Simulation summary

1. α-cristobalite SiO2(101) with 4.9 single silanols per nm², loss peak (mostly the antisymmetric deformation of CH3 bonded to Si) in the infrared difference spectrum (after less before, reacting groups only, field normal to the surface, 20 cm-1 line width) of the step O-SiMe3* + ZrCl4 → O-ZrCl3* + SiMe3Cl (earlier: SiMe3(NMe2) binds at O-H and loses NMe2 as HNMe2), 1.6 nm² cell: r2SCAN+rVV10 (remark: not checked against measurements; the product may have lower forms) equivalent single-line IR intensity of the bleach (peak-height basis, per cell) 7.2 km/mol
2. freestanding HfO2 membrane with (001) faces and 6 cation layers, derived from the antipolar orthorhombic Pbca polymorph, indexed on a 10.0 × 5.2 × 5.0 Å cell, with 5 H2O taken up on each face per 52 Å² cell: one-shot HSE06 on r2SCAN+rVV10 orbitals and geometries (remark: the same calculation in r2SCAN+rVV10 missed its lab check; the bare film is only metastable) E_ads per H2O on the clean slab (negative if exothermic) -1.235 eV
3. dissociation of adsorbed CH3OH into adsorbed CH2OH and H on (CH3)3CN-precovered Mo(321) (3.0 (CH3)3CN per nm²), 1.67 nm² cell: optB88-vdW//rev-vdW-DF2 (remark: the same calculation in rev-vdW-DF2 missed its lab check on clean surfaces' barriers; the layer has a lower arrangement that the search missed; the layer rearranges into a higher form than its reference, and a lower one may exist; the search may have missed a lower arrangement of the layer; any barrier to entering the layer is left out) transition-state energy referenced to the vapour-phase reactant 0.00 eV
4. wurtzite AlN (space group P63mc), Hf on Al's site next to O on N's site, charge +1, spin 1/2, about C1 symmetry, nucleus: N with 4 Al at 1.88 to 1.90 Å, 3.61 Å from the atom with the most spin: r2SCAN on HSE06 geometries (remark: the sign means little, as η is near 1) e²Qq/h (¹⁴N) -0.22 MHz